{"formula": "Y3As2Te", "sg": "P-3m1, #164", "xc": "the bands' velocities (r2SCAN, with PBEsol's spin-orbit correction)", "r2SCAN plasma energy including any spin-orbit correction [eV]": 3.41}
{"formula": "Mg2HgTe3", "sg": "Imm2", "case": "temperature: 300, grain: 20", "xc": "r2SCAN+rVV10", "lattice thermal conductivity along the most conductive direction at 300 K (BTE, r2SCAN) [W/m·K]": 2.04, "average lattice thermal conductivity κL at 300 K without isotope scattering (Boltzmann transport equation, r2SCAN) [W/m·K]": 1.67, "four-phonon scattering fraction for heat-carrying modes at 300 K from the Boltzmann transport equation with r2SCAN [%]": 28.8, "phonon mean-free-path at a normalised accumulated thermal conductivity of 0.5 at 300 K (Peierls–Boltzmann equation, r²SCAN) [nm]": 72.5, "lattice contribution to the thermal conductivity along a at 300 K (Boltzmann transport, r2SCAN functional) [W/m·K]": 2.04, "r2SCAN lattice thermal conductivity κL in the b direction at 300 K from the phonon Boltzmann equation [W/m·K]": 1.40}
{"formula": "TiHfN", "sg": "Pmn2_1, #31", "case": "(010) surface", "xc": "DFT (r2SCAN)", "surface energy σ [J m-2]": 2.63}
{"formula": "Al3IrSc3Ge2", "sg": "P-62m, #189", "xc": "DFT (r2SCAN)", "elastic shear modulus [GPa]": 84, "E [GPa]": 203}
{"formula": "AlMnFe2", "sg": "I4/mmm, #139", "case": "(112) surface", "xc": "DFT (r2SCAN)", "work function Φ [eV]": 4.65}
{"formula": "KAgHfTe3", "sg": "P21/m", "case": "(001) surface", "xc": "DFT (r2SCAN)", "surface energy σ [J m-2]": 0.25}
{"formula": "BaFeP2O8", "sg": "C2/m, #12", "xc": "r2SCAN+U", "bulk elastic modulus [GPa]": 59}
{"formula": "Sb4Se3S3", "sg": "P2_1/m, #11", "xc": "a model fitted to full electron-phonon transport (PBEsol, on bands fitted to HSE06's, with spin-orbit coupling)", "maximum p-type power factor (direction-averaged, from a model fitted to full matrix elements) [μW/(cm K²)]": 3.6}
{"formula": "InCd2AgS4", "sg": "Cm, #8", "xc": "AMSET without the carriers' screening of phonons (r2SCAN's bands fitted to HSE06's, with spin-orbit coupling)", "μp at 600 K from AMSET [cm²/(V s)]": 5, "AMSET-calculated p-type power factor maximized over carrier concentration at 600 K [μW/(cm K²)]": 6.0, "AMSET thermopower at 600 K for 10¹⁹ cm⁻³ hole doping [μV/K]": 458, "ZT_max (p-type, T = 600 K, κph assumed)": 0.28, "second-best-axis μp at 600 K computed with AMSET [cm²/(V s)]": 1, "inverse hole lifetime due to polar phonons in the impurity-free crystal at 600 K [per ps]": 304.0}
{"formula": "ErFe6Ge6", "sg": "P6/mmm", "xc": "DFT (r2SCAN)", "average volume per atom [Å³/atom]": 14.2}
{"formula": "In4Se3S", "sg": "Cm", "case": "temperature: 300", "xc": "r2SCAN+rVV10", "lattice thermal conductivity along the most conductive direction at 300 K (BTE, r2SCAN) [W/m·K]": 10.52, "average lattice thermal conductivity κL at 300 K without isotope scattering (Boltzmann transport equation, r2SCAN) [W/m·K]": 7.17, "four-phonon scattering fraction for heat-carrying modes at 300 K from the Boltzmann transport equation with r2SCAN [%]": 15.3, "phonon mean-free-path at a normalised accumulated thermal conductivity of 0.5 at 300 K (Peierls–Boltzmann equation, r²SCAN) [nm]": 88.1, "lattice contribution to the thermal conductivity along a at 300 K (Boltzmann transport, r2SCAN functional) [W/m·K]": 1.62, "r2SCAN lattice thermal conductivity κL in the b direction at 300 K from the phonon Boltzmann equation [W/m·K]": 10.52}
{"formula": "Mg2HgF6", "sg": "P42/mnm", "xc": "DFT (r2SCAN)", "net magnetic moment μ [μB per atom]": 0.00}
{"formula": "β-gallium mononitride", "lab value": "GaN (P63mc): thermal conductivity = 2 W/(cm K) (single crystal, 1e+18 carriers per cm³, in the basal plane, 298 K, n-type, laser flash), thermal conductivity = 200 W/(m K) (along c)", "xc": "hybrid DFT (HSE06)", "phonon thermal conductivity along a at 300 K from the BTE with HSE06 force constants [W/m·K]": 226.27, "κL along b at 300 K (BTE, HSE06) [W/m·K]": 226.27, "c-axis lattice thermal conductivity at 300 K from the Boltzmann transport equation with HSE06 [W/m·K]": 226.27, "HSE06 BTE mean free path Λ50 at 50% thermal conductivity accumulation at 300 K [nm]": 285.3, "κL,avg (300 K, isotopically pure, BTE, HSE06) [W/m·K]": 325.67, "4ph share of the total scattering rate of heat-carrying phonons at 300 K (HSE06 phonon BTE) [%]": 5.6}
{"formula": "Ga4RhNi3", "sg": "R3, #146", "xc": "DFT-PBEsol", "mass density [g/cm3]": 9.14, "E_compound − E_competing phases [meV atom⁻¹]": 31, "density of states at the Fermi level [per eV per atom]": 0.59}
{"formula": "β-silver vanadium trioxide", "sg": "Cm, #8", "xc": "TASK", "theoretical Eg,dir^TASK − Eg,fund^TASK [eV]": 0.01}
{"formula": "Cu3TaTe4 (copper tantalum telluride)", "sg": "P-43m, #215", "xc": "PBEsol, with the gap widened to HSE06's", "optical dielectric constant ε∞ with the gap opened to match HSE06": 8.6, "static relative permittivity εr with the bandgap opened to match HSE06": 9.0}
{"formula": "Mo2Ti2C3", "sg": "C2/m, #12", "xc": "DFT (r2SCAN)", "elastic shear modulus [GPa]": 157, "E [GPa]": 385}
{"formula": "TiN (titanium(III) nitride)", "xc": "DFT (r2SCAN)", "logarithmic average phonon frequency ω_log in r2SCAN [meV]": 33.6, "London magnetic penetration depth of the defect-free crystal from r2SCAN [nm]": 33, "ξ0 (clean limit, r2SCAN) [nm]": 49, "superconducting gap variation over the Fermi surface (r2SCAN) [%]": 36, "twice the first moment of the Eliashberg function α²F(ω) in r2SCAN [meV²]": 1271}
{"formula": "KCsTe", "sg": "P4/nmm, #129", "xc": "Boltzmann equation in r2SCAN+rVV10", "coherence fraction κC/(κP + κC) at 300 K from r2SCAN BTE calculations [%]": 6.00, "ratio of largest to smallest principal lattice thermal conductivity at 300 K from the phonon Boltzmann equation at the r²SCAN level": 1.26, "worst-direction phonon thermal conductivity kph at 300 K (Boltzmann transport, r2SCAN) [W/m·K]": 0.76, "mean relative spectral width of the phonon modes at 300 K from Boltzmann transport theory at the r²SCAN level [%]": 3.50, "average κL at 300 K (BTE, r2SCAN) [W/m·K]": 0.89}
{"formula": "ilmenite-type lithium metaniobate", "sg": "R-3, #148", "xc": "DFT (r2SCAN)", "lattice thermal conductivity along the most conductive direction at 300 K (dispersion-corrected r2SCAN) [W/m·K]": 3.21}
{"formula": "HfTeS", "sg": "P3m1, #156", "xc": "r2SCAN+rVV10", "bulk elastic modulus [GPa]": 32}
{"formula": "GaPd2Y", "sg": "Pnma, #62", "xc": "DFT (r2SCAN)", "r2SCAN square-wire resistivity ρ (w = 8 nm, T = 300 K, any SOC correction included) [uOhm cm]": 39.5, "electron transport relaxation time τtr at 300 K (Drude model, r2SCAN, incl. any SOC correction) [fs]": 8.0, "ρph(77 K) from Ziman's formula (r2SCAN, with any SOC correction) [uOhm cm]": 9.51, "r2SCAN plasma energy including any spin-orbit correction [eV]": 3.57, "temperature coefficient of the phonon-limited resistivity at 300 K (r2SCAN, with any spin-orbit correction) [% per K]": 0.348, "resistivity along the most resistive direction divided by that along the least resistive (r²SCAN, any spin-orbit correction included)": 2.50}
{"formula": "Sc4SiTe3", "sg": "P2/c, #13", "xc": "HSE06 with spin-orbit coupling", "HSE06 separation of the Weyl nodes closest to the Fermi level [Å⁻¹]": 0.00, "log10 of the conduction electron concentration in cm⁻³ at 300 K (HSE06)": 21.29}
{"formula": "SbAsTeSe2", "sg": "R3m", "case": "(01-18) surface", "xc": "r2SCAN+rVV10", "surface energy σ [J m-2]": 0.33}
{"formula": "Pr2C2H", "sg": "P21/m", "xc": "DFT (r2SCAN)", "mass density [g/cm3]": 5.86, "E_compound − E_competing phases [meV atom⁻¹]": 10, "density of states at the Fermi level [per eV per atom]": 0.41}
{"formula": "La4Cu2O", "sg": "I4/mmm", "case": "(101) surface", "xc": "DFT (r2SCAN)", "work function Φ [eV]": 2.60}
{"formula": "Ga12AuY4", "sg": "Im-3m, #229", "xc": "r2SCAN, from the optical spectrum", "intraband plasma frequency [eV]": 4.08}
{"formula": "SnCdCuAgS4", "sg": "I-4, #82", "xc": "hybrid DFT (HSE06)", "E_form [eV per atom]": -0.49}
{"formula": "Na2CdS2", "sg": "P3m1", "xc": "r2SCAN+rVV10", "net magnetic moment μ [μB per atom]": 0.00}
{"formula": "InGd3O6", "sg": "R-3, #148", "xc": "r2SCAN+rVV10, with HSE06's ε∞", "frequency of the highest optical mode at the Γ point (LO–TO splitting included) [1/cm]": 615, "total width of the hyperbolic bands [1/cm]": 120}
{"formula": "MgZn2Te3", "sg": "Imm2", "xc": "AMSET without the carriers' screening of phonons (r2SCAN's bands fitted to HSE06's, with spin-orbit coupling)", "AMSET-predicted Seebeck coefficient α at 900 K for 10¹⁹ cm⁻³ electron doping [μV/K]": -217, "polar optical phonon scattering rate of electrons in the pure crystal at 900 K [per ps]": 95.9, "ratio of POP to total scattering rate for electrons in the pristine crystal at T = 900 K [%]": 93, "σ (AMSET, ne = 10¹⁹ cm⁻³, T = 900 K) [S/cm]": 115}
{"formula": "cubic cadmium monosulfide", "sg": "F-43m, #216", "xc": "r2SCAN+rVV10", "lattice thermal conductivity along the most conductive direction at 300 K (BTE, r2SCAN) [W/m·K]": 12.83}